Crystal, Space group, Theory, Average volume per atom [A^3/atom]
hexagonal InAl3S4, "P6_3mc, hexagonal", LDA, 21.7